CoAg intermetallic (R$\bar{3}$m) was studied in GGA-PBE, where its DOS near E$_F$ (about ±0.2 eV) equals 0.985 states/eV per atom, its mean Fermi velocity ⟨v$_F$⟩ equals 3.558 10⁵ m/s, its spin polarization near E$_F$ equals -69.48 %, its largest on-site spin moment equals 1.793 μ_B and its total energy with respect to the Cmmm structure equals -47.32 meV/atom.